Calculated properties

| formula | space group | system | method | remark | result |
|---|---|---|---|---|---|
| ordered MgS0.625Se0.375 | P3m1 | - | r2SCAN | without LO-TO splitting | top optical phonon 415 cm⁻¹ |
| Sc2O2S | I4/mmm | - | GW (G0W0@PBE) | - | calculated smallest direct gap 3.836 eV |
| RuCoNiSi6 | P3m1 | - | PBEsol | - | energy of formation -0.47 eV per atom |
| SnGeSSe | - | atomically thin sheet, -1% uniaxial strain along the shortest lattice vector | WC | - | calculated band gap 0.72 eV |
| LaBiFe2O6 | R32 | ferromagnetic | LAK | doubtful: it includes the strain energy of another functional's geometry | energy of formation -2.09 eV per atom |
| Ge2HfTiO6 | P4/mmm | in the unit cell of Sn2HfTiO6 | PBEsol+U | doubtful | hole mass (harmonic mean over directions) 1.606 m_e |
| ZrNbCN | P4/mmm | biaxial ε_∥ = +2.4%, (001) plane | r2SCAN | - | density of states within about 0.2 eV of the Fermi level 0.357 states/eV per atom; mean Fermi velocity 8.060 10⁵ m/s |
| Ge3Sn3N8 | P-6 | +2.4% biaxial strain in the (0001) plane | PET-MAD-S 1.6 (machine-learned potential) | - | volume 14.9 Å³ per atom |
| Ga3Al3As5Sb | P3m1 | biaxial ε_∥ = -2%, (0001) plane | PBEsol | - | volume 23.0 Å³ per atom |
| Th3Tl5 | Cmcm | biaxial ε_∥ = +0.5%, (001) plane | MACE-MPA-0 (machine-learned potential) | - | volume 28.9 Å³ per atom |
| WCo | Pm-3m | - | WC | - | volume 13.1 Å³ per atom |
| ordered InP0.5As0.5 | P3m1 | - | GW (G0W0@PBE) | - | calculated smallest direct gap 0.585 eV |
| SnGe4SeTe4 | Cm | biaxial ε_∥ = -3%, (100) plane | r2SCAN+rVV10 | - | volume 27.1 Å³ per atom |
| Cu2ZnSnO4 | P-3m1 | - | PBE+U | doubtful: the smearing may have much effect on the result | density of states within about 0.2 eV of the Fermi level 0.593 states/eV per atom; largest spin moment on one atom 0.000 μB |
| MnBr2 | C2/m | at 1 GPa | vdW-DF-C09 | - | net moment 0.00 μB per atom |
| Mo2PtAg | Pmm2 | - | EAM (force field) | - | bulk modulus 139 GPa |
| ordered In0.25Al0.75As | P-43m | uniaxial strain ε = +1.5% along [001] | B3LYP | - | calculated smallest direct gap 2.333 eV |
| B3P2Sb | Cmc21 | - | r2SCAN | - | energy of formation -0.10 eV per atom |
| Pt2PdNiGe4 | Pm | uniaxial strain ε = -4.5% along [001] | PBE | - | volume 16.1 Å³ per atom |
| Hf2TiRuN4 | Pmmm | - | LDA | - | calculated band gap 0.00 eV |
| PbSnO2 | R3m | - | PBE | - | static permittivity 31.5 |
| VZrRuN3 | P-6 | - | PET-OMat-S (machine-learned potential) | - | bulk modulus 234 GPa |
| MnInF5 | Cmcm | - | PBE+U | - | energy of formation -2.84 eV per atom |
| hexagonal La2O3 | - | biaxial ε_∥ = -3%, (11-20) plane | PBEsol | - | mean electron mass 1.23 electron masses |